compound	space group	case	theory	remark	E_surf [J m-2]
MgRh₄Se₈	F4̄3m	(001) surface, thickness t = 15.6 Å	LDA	doubtful: it includes the strain energy of another functional's geometry	0.52